Computed values

With LAK + Boltzmann transport with a constant relaxation time, we obtain for WNiP (space group No. 189) (after r2SCAN structural relaxation) (remark: the same calculation in r2SCAN missed its lab check on Hall coefficients for a constant mean free path) an ordinary R_H (B ∥ a, B → 0, 295 K) of -8.85 ×10⁻¹⁰ m³/C, a R_H (ordinary, B → 0, B ∥ c, T = 295 K, negative if electron-like) of -9.70 ×10⁻¹⁰ m³/C and an ordinary R_H at 295 K (low-field limit, directional average, negative if electron-like) of -9.14 ×10⁻¹⁰ m³/C.
Calculations on AlMe3 adsorbed on bare α-Al2O3(0001) (coverage 0.73 per nm², reacted: split into AlCH3 (on O) and 2 × CH3 (on Al), 2 Al-C bonds opened) with r2SCAN+rVV10 (remark: not checked against measurements; counts from the monomer, though the vapour can be largely dimers; other products may be lower) yield an adsorption energy with surface reaction, referenced to the gas-phase molecule (exothermic negative) of -4.42 eV.
Calculations on the Au vacancy on Al-terminated fluorite AuAl2(111) (bulk-terminated, minimum-surface-energy termination) with r2SCAN + transition-state theory with r2SCAN vibrations (remark: this method missed its lab check on pure metals' adatoms; its lowest form is Al vacancy plus Al on Au's site; a lower path may exist; this ideal face wouldn't be stable in equilibrium) yield a log10 of the surface-defect hopping diffusivity in cm²/s at 300 °C of -13.6, a log10 of the surface-layer thickness–diffusivity product for mass transport (δD, cm^3 s^-1), 100 °C, at exact stoichiometry of -41.8, a log10 of the surface-layer thickness–diffusivity product for mass transport (δD, cm^3 s^-1), 300 °C, at exact stoichiometry of -29.5 and a log10 of the surface-layer thickness–diffusivity product for mass transport (δD, cm^3 s^-1), 400 °C, at exact stoichiometry of -26.1.
Calculations on SnTa3S6 (space group No. 193) (after r2SCAN structural relaxation) with PBEsol + Boltzmann transport with a constant mean free path (remark: the same calculation in r2SCAN missed its lab check; so anisotropic that a polycrystal's value can lie far from the mean) yield an apparent carrier concentration from the magnitude of the mean Hall coefficient at 295 K of 0.529 ×10²² cm⁻³ and a carrier Hall mobility normalised to a mean free path of 1 nm at 295 K of 3.16 cm2/V·s.
With r2SCAN+rVV10, we obtain for the band of the Si-N stretch of N bonded to two C and Si (mixed with the motion of the slab's own bonds; symmetric N-C stretch of CH3 bonded to N; one mode per cell) at the reacting site after the step SiMe3(NMe2) → SiMe3* + NMe2* on bare p(2x2) Si(100) slab with buckled Si–Si dimers (cell area 1.2 nm²) (remark: not checked against measurements; this method's intensities are noisy on Si and Ge, and weak ones by twofold or more; the product may have lower forms) an absolute IR intensity A per cell (E-field perpendicular to the surface) of 3.5 km/mol.
With HSE, we obtain for the P_N defect in beta-silicon nitride (space group No. 176) (N sublattice position coordinated by 3 Si atoms, mean separation 1.73 Å, total spin magnetization 1 μB (charge state +1), 0 μB (charge state 0), metastable state of the 0 defect) (remark: one charge is never the lowest (negative U)) a configuration coordinate displacement ΔQ for the +1/0 transition of 1.07 amu^½ Å and a ΔR_max between charge states +1 and 0 of 0.15 Å.
Calculations on gaseous Ru(NMe2)2 (name: bis(dimethylamido)ruthenium) with binary-encounter-Bethe (BEB) theory on Hartree-Fock orbitals with an ωB97M-V threshold (remark: not checked against measurements; Hartree-Fock's electronic state may differ from DFT's) yield a Maxwellian electron-impact ionization rate coefficient at T_e = 2 eV of 1e-15 m³/s, a Maxwellian electron-impact ionization rate coefficient at T_e = 3 eV of 6.1e-15 m³/s, a Maxwellian electron-impact ionization rate coefficient at T_e = 5 eV of 3.3e-14 m³/s and a Maxwellian electron-impact ionization rate coefficient at T_e = 10 eV of 1.5e-13 m³/s.
With ωB97M-V//ωB97X-D3(BJ), we obtain for the WCl + O⁺ dissociation channel of isolated WOCl⁺ (remark: not checked against measurements) a ΔE_diss(0 K) of 12.71 eV.
With r2SCAN+rVV10, we obtain for polar orthorhombic (Pca21) ZrO2 with Sr on 3.12% of the cation sites and compensating vacancies on 1.56% of the O sites ((111) film at +3% biaxial strain, one quasi-random Zr31SrO63 cell, uniform polarization reversal with the polar and spacer layers swapping roles) (remark: not checked against measurements) a polarization reversal barrier of 17.1 meV per formula unit, an E_reversed − E_initial (dopants fixed in place) of 8.8 meV per formula unit, a P_s along c (ΔP/2) of 38.9 μC cm⁻² and an out-of-plane component of the spontaneous polarization (P_s) of 21.8 μC cm⁻².
With ωB97M-V//ωB97X-D3(BJ), we obtain for the gas-phase dissociative electron attachment e⁻ + IrO2(OH)2 → IrO(OH)2 + O⁻ (remark: not checked against measurements; unsure, as CCSD(T) disagrees) a minimum energy thermochemically required for the reaction at 0 K of 1.47 eV.
Calculations on the reactant complex of the gas-phase reaction MoCl5 + HOSiH2OSiH2OH → Mo(OSiH2OSiH2OH)Cl4 + HCl (doublet; second reactant: a molecular model of a pair of neighbouring silanols; surface modeled: silica) with ωB97X-D3(BJ) yield a r_Mo–Cl (bond cleaved in the reaction) of 2.29 Å, a MBO(Mo–Cl) for the bond broken during the reaction of 1.07, a r_H–O (bond cleaved in the reaction) of 0.98 Å, a MBO(H–O) for the bond broken during the reaction of 0.86, a distance between the Mo and O atoms that become bonded in the reaction of 2.21 Å and a Mo–O Mayer BO (bond made in the reaction) of 0.32.
With rev-vdW-DF2, we obtain for the decomposition of surface-bound NH3 to surface-bound NH2 and H on Ru(0001) with 5.9 coadsorbed NH per nm² (surface cell area 1.02 nm²) (remark: this method missed its lab check on clean surfaces' barriers; any barrier to entering the layer is left out) an E_TS − E(gas-phase reactant) of 0.24 eV.
Calculations on the Cu_i-Mg_Hf complex in monoclinic hafnia (most stable geometry for each charge state) with DD-r2SCAN (remark: not checked against measurements) yield a donor level (+1/0) above E_v of 1.44 eV, a pressure derivative of the (+1/0) level position above the valence-band maximum of 4 meV/GPa and a pressure derivative of the (+1/0) level depth below the conduction-band minimum of 4 meV/GPa.
With RPBE//rev-vdW-DF2, we obtain for CO2(a) → CO(a) + O(a) on the Si-terminated (10-12) face of TaSi2 (remark: not checked against measurements; the surface itself rearranges) a Δ_rE for separately adsorbed species of -1.62 eV.
Calculations on the gas-phase dissociation AlMe2(dmae) → AlMe(dmae) + CH3 (dmae: 2-dimethylaminoethoxo) with B2GP-PLYP-D3(BJ)//ωB97X-D3(BJ) (remark: not checked against measurements) yield a D_0 of 3.64 eV.
With optB86b-vdW, we obtain for a van der Waals heterostructure of monolayer PtSe2 on polar monolayer Ga2S3 (α-In2Se3 structure) (PtSe2 (1×1) on the four-coordinate face of the polar monolayer (1×1), the latter strained to match and polarized toward the interface) (remark: not checked against measurements) a valence band edge E_v of PtSe2 referenced to the vacuum level beneath the polar layer of -6.950 eV, an E_CBM(PtSe2) − E_CBM(polar layer) of -0.143 eV and a lowest conduction-band energy of PtSe2 referred to the vacuum on the polar-layer side of the heterostructure of -5.633 eV.